[DFT-PBEsol] monoclinic titanium aluminide (space group P2_1/m, monoclinic) (remark: doubtful: it relaxed to a cell whose proportions differ from the given one's by over 8%): electron-phonon resistivity at 300 K = 31 micro-ohm cm [expt.: TiAl (phase not stated): resistivity = 48.5 μΩ cm (fused sample)]
[DFT-r2SCAN] Na2WO2F4 (space group C2/m) (remark: without LO-TO splitting): ω_max(Γ) = 900 cm-1
[PET-MAD-S 1.6 (machine-learned potential)] tetragonal YAu2Si2 (space group I4/mmm, tetragonal): average volume per atom = 18 Å³ per atom
[DFT-PBEsol] SrIrGa3 (space group I4mm): electron-phonon resistivity at 300 K = 25 micro-ohm cm
[DFT-HSE06] tetragonal LaYO2Te (space group I4mm, tetragonal): E_form = -3.2 eV per atom
[PET-OMat-S (machine-learned potential)] tetragonal MgPb2ZnSe4 (space group P-42m, tetragonal): average volume per atom = 32 Å³ per atom
[DFT-PBEsol] rhombohedral Hf2V3Pt (space group R-3m, rhombohedral), -0.75% axial strain in the [0001] direction: average volume per atom = 16 Å³ per atom
[DFT (LDA)] trigonal Ag2ZrP2 (space group P-3m1, trigonal): average volume per atom = 17 Å³ per atom
[HISS] Hg4MgS4Te (space group Imm2): m_e* = 0.10 mₑ
[r²SCAN+rVV10] NiRe2O8 (space group P-3m1), +2% biaxial strain in the (0001) plane: largest local spin magnetic moment μ_spin = 1.719 μB, energy relative to the unstrained structure = 3.567 meV per atom, average in-plane stress (tensile positive) = 1.927 GPa
[r²SCAN+rVV10] tetragonal NiAuSn (space group I4/mmm, tetragonal), +1.5% axial strain in the [100] direction: DOS near E_F (about ±0.2 eV) = 0.636 states/eV per atom, energy relative to the unstrained structure = 1.255 meV per atom, applied uniaxial stress (σ > 0 for tension) = 1.568 GPa
[DFT-PBEsol] cubic CuNiSb (space group F-43m, cubic): electron-phonon resistivity at 300 K = 7 micro-ohm cm